Computed values

r2SCAN+rVV10 predicts that the etch step (*Si)GeH(OH)2 → *Si(OH) + GeH(OH)(g) (GeH(OH) leaving) on slab of Si(111) whose top-layer atoms are each capped with one H (1.15 nm² cell) has a zero-point correction to the activation barrier of -0.03 eV and a zero-point correction to the reaction energy (to the separated products) of -0.07 eV.
r2SCAN+rVV10 predicts that the etch step (*O)2SiF2 + HF(g) → (*O)SiF3 + *OH (HF breaking the Si-O back bond, with a neighbouring group of the surface as the proton's relay; once the site has reacted with 1 HF) on amorphous SiO2 surface bearing 1.4 free OH groups per square nanometer (at the Si that starts bonded to F at 1.58, F at 1.58, O at 1.59 and O at 1.60 Å, whose 1.60 Å bond breaks, 1.45 nm² cell) (remark: one patch of a glass that a learned potential made; one site of one small amorphous model; other bonds change too; the surface is metastable, as it has a lower form) has a change in zero-point energy from the adsorbed reactant to the transition state of -0.09 eV and a change in zero-point energy from the separated reactants to the transition state of -0.01 eV.
r2SCAN+rVV10 gives the etch step *RuO + *Cl → RuOCl(g) (the Ru is an adatom, and takes Cl from the terrace) on Ru(0001) with 4.0 Cl per nm² on its terrace (1.01 nm² cell) a ΔE_ZPE for the activation barrier of -0.01 eV.
r2SCAN+rVV10 predicts that the reaction Cl* + H* → HCl(g) (recombinative desorption; both atoms leave one Ge atom) with both atoms from the first of two neighbouring top atoms that aren't dimerised (GeH-Cl and GeH-H) on otherwise H-covered Ge/Si(001)-(2×1) with 1 ML Ge (2.36 nm² cell) has a zero-point vibrational energy correction to the barrier height of -0.11 eV and a ZPE(separated products) − ZPE(initial state) of -0.06 eV.
r2SCAN+rVV10 predicts that the reaction H2S → SH* + H* (dissociative adsorption) on Mo(110), with half a layer of O in threefold hollows (2×1) (1.12 nm² cell) has a difference in zero-point energy between the transition state and the adsorbed state of -0.10 eV, a ZPE correction to the apparent activation barrier, measured from the separated reactants of -0.01 eV, a zero-point vibrational energy (ZPVE) correction to the adsorption energy of the reactant before it reacts of 0.08 eV and a zero-point correction to ΔE_rxn, from the separated reactants to the product of 0.15 eV.
r2SCAN+rVV10 predicts that the reaction C5H5* → C5H4* + H* (ligand's decomposition on a metal; following CpH → C5H5* + H) on bare Ir(111) (1.02 nm² cell) has a zero-point vibrational energy correction to the barrier height of -0.19 eV and a ΔE_ZPE of the reaction of -0.16 eV.
r2SCAN+rVV10 predicts that the reaction N-H* + SiPh(OMe)3 → N-SiPh(OMe)2* + MeOH (first ligand exchange) on beta-Si3N4 (0001) surface, 6.0 NH2/nm² + 6.0 NH/nm² (1.50 nm² cell) has a difference in zero-point energy between the transition state and the adsorbed state of -0.11 eV, a ZPE correction to the apparent activation barrier, measured from the separated reactants of -0.10 eV, a zero-point vibrational energy (ZPVE) correction to the adsorption energy of the reactant before it reacts of 0.01 eV and a ZPE(separated products) − ZPE(separated reactants) of -0.05 eV.
r2SCAN+rVV10 predicts that the reaction O-H* + SnMe4 → O-SnMe3* + CH4 (first ligand exchange) on hydroxylated β-Ga2O3(010), with 5.8 terminal OH and 5.8 bridging OH per nm² (1.37 nm² cell) has a difference in zero-point energy between the transition state and the adsorbed state of -0.14 eV, a ZPE correction to the apparent activation barrier, measured from the separated reactants of -0.14 eV, a zero-point vibrational energy (ZPVE) correction to the adsorption energy of the reactant before it reacts of 0.00 eV and a ZPE(separated products) − ZPE(separated reactants) of -0.05 eV.
r2SCAN+rVV10 predicts that the etch step (*Ge)3GeF + HF(g) → (*Ge)2GeF2 + *GeH (HF breaking the Ge-Ge back bond) on slab of Ge(111) whose top-layer atoms are each capped with one F (1.25 nm² cell) has a change in zero-point energy from the adsorbed reactant to the transition state of -0.14 eV.
r2SCAN+rVV10 predicts that the reaction SiH4(g) → SiH3* + H* (dissociative adsorption; SiH3 goes to the N atom and H to the Al atom) at two bonded surface atoms (bare Al and bare N) on AlN(10-10) clean surface (1.23 nm² cell) has a difference in zero-point energy between the transition state and the adsorbed state of 0.00 eV, a ZPE correction to the apparent activation barrier, measured from the separated reactants of 0.07 eV, a zero-point vibrational energy (ZPVE) correction to the adsorption energy of the reactant before it reacts of 0.07 eV and a zero-point correction to ΔE_rxn, from the separated reactants to the product of 0.07 eV.
r2SCAN+rVV10 predicts that the reaction Si2H6(g) → Si2H5* + H* (dissociative adsorption) at the two atoms of one dimer (bare Ge and bare Ge) on clean Si0.75Ge0.25(001)-2×1, strained to the lattice of Si (−1.0%) (2.36 nm² cell) (remark: one random arrangement of the alloy) has a difference in zero-point energy between the transition state and the adsorbed state of -0.05 eV, a ZPE correction to the apparent activation barrier, measured from the separated reactants of -0.02 eV, a zero-point vibrational energy (ZPVE) correction to the adsorption energy of the reactant before it reacts of 0.03 eV and a zero-point correction to ΔE_rxn, from the separated reactants to the product of 0.02 eV.